Simulation summary

surface step COOH(ads) → CO2(ads) + H(ads) on CsCl-structured RuSi(110) with mixed Ru/Si termination by RPBE//rev-vdW-DF2 => activation energy (Ea) relative to the adsorbed reactant state 1.17 eV
reaction N2* → 2 N* on Si-terminated CoSi2(111) precovered with 16.1 Si per nm², 1.12 nm² cell by rev-vdW-DF2 (remark: this method missed its lab check on clean surfaces' barriers; the surface itself rearranges) => activation energy (Ea) relative to the adsorbed reactant state 1.58 eV, transition-state energy relative to the gas-phase reactant 1.50 eV, transition-state energy relative to that on the clean surface, both referenced to the gas phase -0.55 eV
the reaction CHCHC(CCH)CHC* → CHCC(CH)CHC* + CH* on Ru(10-15) by RPBE//rev-vdW-DF2 => activation energy (Ea) relative to the adsorbed reactant state 1.27 eV
the reaction SiClOC(CH3)(CHC(CH3)(O))* → SiOC(CH3)(CHC(CH3)(O))* + Cl* on Si-terminated NiSi2(111) by rev-vdW-DF2 (remark: this method missed its lab check) => activation energy (Ea) relative to the adsorbed reactant state 0.68 eV